Calculated properties

CaFe₄Al₆Si₂ (Immm) by r2SCAN meta-GGA → density 4.38 g/cm³, energy above competing phases 16 meV/atom, cohesive energy 4.27 eV/atom, states at Fermi level 0.48 per eV per atom
AlHfBO₅ (P1̄) by r2SCAN meta-GGA → volume 9.7 Å³ per atom
FeInTeO6 (P-421m) by r2SCAN meta-GGA → density 6.29 g/cm³, energy above competing phases 23 meV/atom, cohesive energy 4.41 eV/atom
FeCoB (Fmmm), (001) surface by DFT (PBEsol) → surface energy 3.17 J/m²
NbWO₄ (I4₁md) by r2SCAN meta-GGA → shear modulus 113 GPa, Young's modulus 300 GPa
Co₂FeOsO₆ (R3) by r²SCAN+U → largest atomic moment 3.84 μB, magnetisation 0.22 T
Sb4Se5S (P21/m) by r²SCAN+rVV10 → volume 27.5 Å³ per atom
Mn₆CrO₇ (P4̄m2) by r²SCAN+U → largest atomic moment 3.98 μB, magnetisation 0.00 T, lead of parallel spins over the best other order -198 meV per magnetic atom
Ba4Si23 (Pm-3n) by r2SCAN meta-GGA → volume 20.5 Å³ per atom
MnCo₂Si₂ (R3̄m), spin polarisation off by r2SCAN meta-GGA → energy of formation -0.11 eV per atom
NaScTe2 (P-3m1) by r²SCAN+rVV10 → volume 28.6 Å³ per atom
Zn₂PdIrS₅ (P1) by r²SCAN+rVV10 → energy of formation -0.64 eV per atom
CaSc5V3 (P4/nmm) by r2SCAN meta-GGA → density 3.44 g/cm³, energy above competing phases 107 meV/atom, cohesive energy 3.92 eV/atom, states at Fermi level 0.66 per eV per atom
Y₂TiAl (P3) by r2SCAN meta-GGA → volume 24.3 Å³ per atom
La₃Rh₂Pt (P2₁/m) by r2SCAN meta-GGA → energy of formation -0.93 eV per atom
MnCoP₂ (Pmn2₁) by r2SCAN meta-GGA → volume 11.7 Å³ per atom
Ti₁₇W₁₆B₃₂C₁₇ (P6̄m2) by r2SCAN meta-GGA → net moment 0.00 μB per atom
LaYIn₄ (Amm2) by r2SCAN meta-GGA → density 6.98 g/cm³, energy above competing phases 55 meV/atom, cohesive energy 3.52 eV/atom, states at Fermi level 0.47 per eV per atom
Ba₄MgAgSi₂ (I4/mcm) by r2SCAN meta-GGA → net moment 0.00 μB per atom
TaRh₆Sb (Cmmm) by r2SCAN meta-GGA → net moment 0.00 μB per atom
Fe₇Co₈Sb (Pm3̄m) by r2SCAN meta-GGA → net moment 2.22 μB per atom
ZrSe₄ (P1̄) by r²SCAN+rVV10 → density 5.45 g/cm³, energy above competing phases 20 meV/atom, cohesive energy 4.33 eV/atom
CaLaMnC₂ (Pnma) by r2SCAN meta-GGA (remark: the magnetic order is undecided) → largest atomic moment 0.88 μB, magnetisation 0.00 T, size of the spin polarisation at Fermi level 0.00 %, lead of parallel spins over the best other order -2 meV per magnetic atom
aluminium antimonide (F4̄3m) by diffusion Monte Carlo on cohesion (with LDA's fixed nodes) → cohesive energy by diffusion Monte Carlo 3.37 eV per atom [expt.: cohesive energy = 160 kcal/mol]